crystal, case, method, shortest nonbonded distance from adsorbate H to surface Cl [Å]
"EtSH adsorbed on Si(100)-(2×1), with one Cl on each dimer atom", "coverage 0.85 per nm², intact", r²SCAN+rVV10, 2.85